Simulation summary

r2SCAN gives BaAuAl2Ge in I4mm an E_f of -0.61 eV atom⁻¹.
PET-OMat-S (machine-learned potential) gives C40 vanadium disilicide an E_f of -0.48 eV atom⁻¹. Measurements on it find a formation enthalpy of -122.2 kJ/mol (hexagonal, 298 K).
r2SCAN+SOC predicts that orthorhombic Ti₃MoIr in Cmcm (remark: doubtful: it includes the strain energy of another functional's geometry) has an E_f of -0.56 eV atom⁻¹.
rVV10 gives rhombohedral InGaSSe in R3m an E_f of -0.57 eV atom⁻¹.
r2SCAN-L predicts that TlCdFBr2 in P21/m (remark: doubtful: it includes the strain energy of another functional's geometry) has an E_f of -1.47 eV atom⁻¹.
HSE06 gives monoclinic Ag₄Hg₂SiGeS₈ in Pm an E_f of -0.37 eV atom⁻¹.
r2SCAN gives tetragonal SrCo₄Ge₆ in I4̄2m an E_f of -0.19 eV atom⁻¹.
PET-OMAD-S (machine-learned potential) gives cubic ordered Nb₃Te₀.₅Se₀.₅ in Pm3̄ an E_f of -0.21 eV atom⁻¹.
r2SCAN predicts that monoclinic Fe₅Pd₇ in C2/m has an E_f of -0.11 eV atom⁻¹.
PBEsol predicts that TiNb4Ge3 in I4/mcm has an E_f of -0.60 eV atom⁻¹.
optPBE-vdW predicts that K2OsBr6 in C2/m (remark: doubtful: it includes the strain energy of another functional's geometry) has an E_f of -1.17 eV atom⁻¹.
MACE-MPA-0 (machine-learned potential) gives monoclinic Fe₂Pt₂Cu₅Ni in Pm an E_f of 0.00 eV atom⁻¹.
LDA gives monoclinic Pt₂NiCu₃ in C2/m (remark: doubtful: it includes the strain energy of another functional's geometry) an E_f of -0.10 eV atom⁻¹.
r2SCAN+D3(BJ) predicts that HfSn2S2Te2Se2 in Cm (remark: doubtful: it includes the strain energy of another functional's geometry) has an E_f of -0.72 eV atom⁻¹.
r2SCAN predicts that tetragonal HfCoPt₂ in P4/mmm (remark: doubtful: it includes the strain energy of another functional's geometry) has an E_f of -0.87 eV atom⁻¹.
BEEF-vdW predicts that NiSiO3 in C2/c (remark: doubtful: it includes the strain energy of another functional's geometry) has an E_f of -1.94 eV atom⁻¹.